Simulation summary

| crystal | space group | case | experiment | method | calculated band gap E_g [eV] |
|---|---|---|---|---|---|
| Al2 B1 Lu1 Os2 | P4/mmm | - | - | rev-vdW-DF2+U | 0.00 |
| As1 La1 Ni1 | P63/mmc | - | - | HSE | 0.00 |
| Te4 Ti1 Zr1 | P2/m | +1.8% shear deformation between [010] and [100] | - | LDA (VWN) | 0.00 |
| P1 Rb1 S3 | Immm | - | - | HSE | 2.73 |
| rock-salt MgSe | Fm-3m | -1.2% uniaxial strain along [001] | unstrained MgSe (zincblende, F-43m): band gap 4.0 eV | TASK | 4.06 |
| CaLaAgGa | F-43m | on the lattice of CaLaCuGa | - | r²SCAN | 0.00 |
| LiZnPO4 | I-4 | -1% uniaxial strain along [100] | - | HSE | 6.24 |
| Cd1 Mg1 S3 Sn1 | P3m1 | +1% (11-20) biaxial strain, out-of-plane dimension fixed | - | HSE | 1.28 |